Within GGA-PBE, TaSbO₅ (space group I4mm) is found to have a calculated E_g of 1.20 eV.